Ge-substituted Pbca Hf0.75Zr0.25O2 (antipolar orthorhombic), Ge/(all cations) = 3.12%, stress-free, Hf23Zr8GeO64 SQS supercell, one configuration | r2SCAN meta-GGA (remark: not checked against measurements) | energy relative to the polar Pca21 phase: -0.4 meV per formula unit
HfO2:La (monoclinic P21/c, 12.5 cat.% La, compensating V_O at 3.12% of O sites, dopants sequentially filling adjacent cation planes ⊥ polar-phase c axis), Hf28La4O62 supercell, cell shape and volume relaxed to zero stress | DFT (PBEsol) (remark: not checked against measurements; the polar phase is strongly distorted) | energy relative to the polar Pca21 phase: -5.0 meV per formula unit
Y-P co-doped Pbcn HfO2 (3.12 cat.% Y, 3.12 cat.% P), stress-free, Hf30YPO64 SQS supercell, one configuration | r2SCAN meta-GGA (remark: not checked against measurements) | energy relative to the polar Pca21 phase: 26.9 meV per formula unit
antipolar orthorhombic Hf0.5Zr0.5O2 (space group Pbca) in which gadolinium substitutes for 12.5% of the cations and fluorine for 6.25% of the anions, stress-free, Hf14Zr14Gd4O60F4 SQS supercell, one configuration | DFT-LDA (remark: not checked against measurements) | energy relative to the polar Pca21 phase: -11.3 meV per formula unit